Simulation summary

half-Heusler MgAuSn (F-43m)
functional: r²SCAN+SOC
density of electronic states g(E) within roughly 0.2 eV on either side of the Fermi level: 0.330 states/eV per atom
Fermi velocity averaged over the Fermi surface: 9.814 10⁵ m/s